Simulation summary

Crystal & Symmetry & Case & Method & Surface formation energy [J/m²] \\
\hline
Al$_3$Ti$_2$(11-2) slab & C2/m & - & PBEsol & 1.67 \\
Al$_2$HgS$_3$(0001) slab & P-3m1 & differently terminated & r2SCAN & 0.18 \\
W$_{11}$HfSc$_7$SbO$_{48}$(010) slab & P1 & - & r2SCAN & 0.55 \\
Tl$_3$Pd$_5$(10-12) slab & P-3m1 & - & r2SCAN & 0.83 \\